Simulation summary

V₄Ru₂Pt₃ (I4/mmm), (001) slab
functional: DFT-r2SCAN
surface energy: 1.46 J/m²

NaAg₃HfTe₄ (P4̄3m), (100) slab
functional: DFT-r2SCAN
surface energy: 0.28 J/m²

Ti₇Ni₃Pt₆N₃ (Pm3̄m), (110) slab, NM calculation
functional: DFT-PBEsol
surface energy: 2.52 J/m²

Ba16TiOsW6O40 (Cm), (010) surface
functional: DFT-r2SCAN
surface energy: 1.03 J/m²

Nb3WC4 (Pm-3m), (110) surface
functional: r2SCAN+rVV10
surface energy: 2.53 J/m²

Li₃Ga₂N₃ (P3m1), (101̄1) slab
functional: DFT-r2SCAN
remark: may be polar
surface energy: 1.39 J/m²

Cu2NiAl (Pmma), (112) surface, no spin
functional: DFT-r2SCAN
surface energy: 1.76 J/m²

Ti₉O₂N₈ (R3̄m), (0001) slab
functional: DFT-r2SCAN
surface energy: 0.04 J/m²

NbOI₃ (C2), (203̄) slab
functional: r2SCAN+rVV10
surface energy: 0.16 J/m²

NaAl₅ON₅H (C2/m), (100) slab
functional: DFT-r2SCAN
surface energy: 0.18 J/m²

wurtsalt ZnZrN₂ (P3m1), (011̄3) slab
functional: DFT-r2SCAN
remark: may be polar
surface energy: 1.64 J/m²

TaRh3Al2 (P4/mmm), (110) surface
functional: DFT-r2SCAN
surface energy: 2.44 J/m²

CdBe₄Te₅ (P2₁), (001) slab
functional: r2SCAN+rVV10
surface energy: 0.46 J/m²

LiSr₄BiTe₃ (P4/nmm), (111) slab
functional: r2SCAN+rVV10
surface energy: 0.50 J/m²

ZrAs₂ (I4/mcm), (101) slab
functional: DFT-r2SCAN
surface energy: 1.20 J/m²

Fe₃Al₁₃ (R3c), (011̄2) slab, NM calculation
functional: DFT-r2SCAN
surface energy: 1.39 J/m²

CsZr₃CoP₂Se₂ (P3m1), (0001) slab, NM calculation
functional: DFT-r2SCAN
surface energy: 0.35 J/m²

Rh₂HfSn (P6₃/mmc), (202̄3) slab
functional: DFT-r2SCAN
surface energy: 1.75 J/m²

TlMg₇RhSn₁₅O₄₀ (Pm), (010) slab
functional: DFT-r2SCAN
surface energy: 0.93 J/m²

half-Heusler ZrRuTe, (111) slab
functional: r2SCAN+rVV10
remark: may be polar
surface energy: 1.82 J/m²

CoNi₇Si₈ (P1̄), (100) slab, NM calculation
functional: DFT-r2SCAN
surface energy: 1.97 J/m²

Mn₃FeCo₄Sb₂ (R3̄m), (112̄6) slab
functional: DFT-r2SCAN
surface energy: 1.80 J/m²

TlDy₁₅O₂₃(O₂) (P1), (111̄) slab
functional: DFT-r2SCAN
surface energy: 1.03 J/m²

Ni₉Co₂O₁₂ (C2/m), (111̄) slab
functional: r2SCAN+U
surface energy: 1.87 J/m²

Ru₂ZrSi (Fm3̄m), (100) slab
functional: DFT-r2SCAN
surface energy: 2.45 J/m²

Ca₄Ga₆O₁₂(O₂) (R3m), (112̄0) slab
functional: DFT-r2SCAN
surface energy: 1.31 J/m²

BaAg₂GeS₄ (I4̄2m), (211) slab
functional: r2SCAN+rVV10
surface energy: 0.62 J/m²

PrWN₃ (R3c), (101̄4) slab
functional: DFT-r2SCAN
remark: may be polar
surface energy: 1.60 J/m²

Na₃PtAu₂Sn₃ (P6̄2m), (101̄1) slab
functional: DFT-r2SCAN
surface energy: 0.61 J/m²

TiTa₃Si₂ (P2₁/m), (101̄) slab
functional: DFT-r2SCAN
surface energy: 2.41 J/m²

ZrTe₃ (P2₁/m), (001) slab
functional: r2SCAN+rVV10
surface energy: 0.20 J/m²

HfTiCu (P6₃/mmc), (112̄3) slab
functional: DFT-r2SCAN
surface energy: 1.93 J/m²